Calculated properties

When LaCa$_3$Se$_4$ (space group No. 65) (-2.25% uniaxial strain along [010], other dimensions held) is calculated with r²SCAN, the density of states within about 0.2 eV of the Fermi level is 0.267 states/eV per atom, the energy relative to the unstrained cell is 6.137 meV/atom and the uniaxial stress, positive in tension is -3.337 GPa.